When CaMgBr4 (calcium magnesium bromide) [C2/m] is calculated with r²SCAN+rVV10, the hole mass (normal to the bc plane) is 0.56 m_e, the hole mass (along c) is 3.3 m_e and the hole mass (along b) is 3.4 m_e.

We ran r²SCAN on Y4Ni3Ge (yttrium nickel germanide) [Pmm2] and found that its permittivity at 633 nm (ε1) is -4.4 and its permittivity at 633 nm (ε2) is 18.

We ran r²SCAN+U on Li4FeGeO6 [C2] and found that its largest spin moment within a sphere is 3.35 μB.

When C10H13O11Pr [P-1] is calculated with r²SCAN+rVV10, the bulk over shear modulus is 2.29, the longitudinal sound speed is 4.38 km/s, the transverse sound speed is 2.30 km/s, the mean sound speed is 2.57 km/s, the Debye temperature is 363 K and the minimum lattice thermal conductivity is 1.1 W/(m K).

We ran r²SCAN on ScPt9Sb2 (scandium platinum antimonide) [P4/mmm] and found that its states at Fermi level with spin-orbit coupling is 0.42 per eV per atom.

We ran r²SCAN+rVV10 on intermetallic PdBi3 [Im-3] and found that its permittivity at 633 nm (ε1) is -9.5 and its permittivity at 633 nm (ε2) is 21.

We ran r²SCAN on AgTaP2O6(P2O7) [P212121] and found that its elastic constant (C44) is 13.8 GPa, its elastic constant (C55) is 38.4 GPa and its elastic constant (C66) is 38.6 GPa.

When Co3Pd5 [P4/mmm] is calculated with r²SCAN, the magnetisation is 0.84 T and the spin polarisation at Fermi level is -64 %.

When intermetallic Sr6MgAu [Amm2] is calculated with r²SCAN, the magnetic moment is 0.06 μB per atom.

When NaLiRuCl6 (sodium lithium ruthenium chloride) [P-31c] is calculated with r²SCAN, the electrons per atom (filled shells, Ru 4d) is 6.2, the band centre from the valence band top (filled shells, Ru 4d) is -3.43 eV, the electrons per atom (filled shells, Cl 3p) is 5.4 and the band centre from the valence band top (filled shells, Cl 3p) is -2.71 eV.

When Mg2CoRhAs2 [Ibam] is calculated with r²SCAN, the electrons per atom (filled shells, As 4p) is 4.2 and the band centre from the Fermi level (filled shells, As 4p) is -4.21 eV.

We ran r²SCAN+U on BiMn2PtO8 (bismuth manganese platinum oxide) [Cmmm] and found that its elastic constant (C11) is 385 GPa, its elastic constant (C12) is 20.9 GPa, its elastic constant (C13) is 183 GPa, its elastic constant (C22) is 447 GPa, its elastic constant (C23) is 122 GPa and its elastic constant (C33) is 390 GPa.